First-principles data

Crystal & Symmetry & System & Method & Remark & Result \\
\hline
tetragonal Pd3 Zr1(100) & I4/mmm & 4.0 Å film & SOGGA & - & work function 4.36 eV \\
trigonal Hf1 N2 Zn1(11$\bar{2}$0) & P3m1 & 4.8 Å film & r2SCAN+rVV10 & - & ionization potential 4.41 eV \\
monoclinic In1 O4 Ru1 & P2/c & - & optB88-vdW & not the ground state & density of states within about 0.4 eV of the Fermi level 0.655 states/eV per atom; spin polarisation near the Fermi level 4.31 %; largest spin moment on one atom 0.913 μB \\
La4InCl5 & C2/m & neutral La vacancy (next to 5 Cl and 1 In), 30-atom cell & TM & - & density of states within about 0.4 eV of the Fermi level 0.519 states/eV per atom \\
A15 V3Au & Pm-3n & - & PBEsol+DMFT & - & largest lasting moment of a d shell in the paramagnet 0.519 μB; largest instantaneous moment of a d shell 1.992 μB \\
Sc3Rh & Pnma & Ti substituting for Sc (12-fold site), 1 in 24 & r2SCAN meta-GGA & - & lattice constant a 6.575 Å; lattice constant b 8.456 Å; lattice constant c 6.077 Å; mean distance from the doped site to its 2 nearest neighbours 2.495 Å; change in volume per atom -1.022 % \\
Ag4 Al2 La1 & - & (100) surface slab, about 10 Å thick (on the ordered crystal's own axes), with Au for the outermost Ag & r2SCAN meta-GGA & - & work function 4.15 eV \\
rhombohedral Hf1 S6 Sn1 Ti1 & R3 & - & r2SCAN+D3(BJ) & - & theoretical smallest direct gap 1.043 eV \\
orthorhombic Cd1 Te3 Zn2 & Imm2 & - & DFT-LDA & - & mean electron effective mass 0.06 electron masses \\
tetragonal Au4 Pt1 Sc5(110) & P4/mmm & 9.4 Å film & MGGAC & - & work function 3.75 eV \\
orthorhombic Co1 Ir3 Ni2 Y6 Zn3 & Imm2 & - & DFT (PBEsol) & - & formation energy -0.60 eV per atom \\
Sc4ZrRh5 & P4/mmm & (101) surface, 12.4 Å film & HSE06 hybrid DFT & - & density of states within about 0.2 eV of the Fermi level 0.456 states/eV per atom \\
Pd4 W1 & - & (001) surface slab, about 8 Å thick, with Pt for the outermost Pd & DFT (PBEsol) & - & density of states within about 0.2 eV of the Fermi level 0.844 states/eV per atom \\
monoclinic Hf1 Se3 Tl2 & P2$_{1}$/m & 2D form, 2 layers & r2SCAN+rVV10 & - & hole mass (harmonic mean over directions) 0.430 m_e \\
tetragonal Au1 Ga1 Zn2(110) & P4/mmm & 7.4 Å film & r2SCAN meta-GGA & doubtful & density of states within about 0.2 eV of the Fermi level 0.277 states/eV per atom \\
tetragonal Ag1 Ta1 Zr1(100) & P4/nmm & 8.5 Å film & DFT (PBEsol) & - & work function 3.78 eV \\
tetragonal Al4 As3 Sb1 & I$\bar{4}$2m & Bi$_{\mathrm{Sb}}$ defect, 1 in 4 & r2SCAN+D3(BJ) & doubtful: it includes the strain energy of another functional's geometry & substitution energy 0.63 eV \\
trigonal Mo5 N8 V3 & P$\bar{3}$m1 & S$_{\mathrm{N}}$ defect (next to 3 Mo and 3 V), 1 in 16 & DFT (PBEsol) & - & substitution energy 1.55 eV \\
WMoS4 & - & neutral Mo vacancy in a sheet, 24-atom cell & HSEsol & - & theoretical widest gap near the Fermi level 0.747 eV; theoretical gap between filled and empty levels 0.615 eV \\
orthorhombic LuFeO$_{3}$(100) & Pnma & 11.0 Å film & HSE12s & - & net magnetic moment 1.00 μB per atom \\
orthorhombic Cd1 F7 Rb1 Zr1 & Cmcm & Bi$_{\mathrm{Cd}}$ defect, 1 in 4 & r2SCAN meta-GGA & doubtful: two programs disagree under PBEsol & largest spin moment on one atom 0.234 μB \\
BeZn3Se4 & P-43m & S substituting for Se, 1 in 16 & r2SCAN+D4 & - & substitution energy -0.41 eV \\
tetragonal Al3 V5(100) & I$\bar{4}$m2 & 9.2 Å film & HSEsol & doubtful: it includes the strain energy of another functional's geometry & surface energy 2.66 J/m² \\
monoclinic Cd3 Ga2 Ge1 O8 & Cm & V$_{\mathrm{Cd}}$[0] defect (site 2 of 3), 28-atom cell, from the pure elements & AM05 & doubtful: it includes the strain energy of another functional's geometry & formation energy 3.90 eV \\
orthorhombic O8 Ti3 V1 & Immm & - & HSE06 hybrid DFT & - & largest spin moment on one atom 0.867 μB \\
tetragonal B2 Mn1 W2 & P4/mbm & B$_{\mathrm{i}}$[0] defect, 30-atom cell & DFT (PBEsol) & not the ground state; doubtful & largest spin moment on one atom 1.629 μB \\
orthorhombic Ba5 In2 Zn1 & Pbam & - & SevenNet-0 (machine-learned potential) & - & shear modulus (Hill average) 8.14 GPa; Young's modulus (Hill average) 21.48 GPa; Poisson's ratio (Hill average) 0.319; longitudinal speed of sound in a polycrystal 2.523 km/s; transverse speed of sound in a polycrystal 1.301 km/s; elastic Debye temperature 124.4 K \\
Sr5Ge2Si & I4/mcm & - & SG4 & - & density of states within about 0.4 eV of the Fermi level 0.533 states/eV per atom \\
Ag2Ga2Se3Po & C2 & neutral Se vacancy (site 1 of 2), 32-atom cell, from the pure elements & r2SCAN meta-GGA & - & formation energy 2.11 eV \\
Heusler MnFe2Al & Fm-3m & Ni substituting for Mn, 1 in 8 & DFT (PBEsol) & not the ground state & lattice constant a 5.597 Å; mean distance from the doped site to its 8 nearest neighbours 2.422 Å; change in volume per atom -0.193 % \\
Ta2WGe3Si3 & C2 & (001) surface, 13.2 Å film & r2SCAN+D3(BJ) & - & density of states within about 0.2 eV of the Fermi level 0.495 states/eV per atom \\
trigonal Al1 C3 Ta2 Zr2 & P3m1 & - & HSE06 hybrid DFT & - & density of states within about 0.4 eV of the Fermi level 0.253 states/eV per atom \\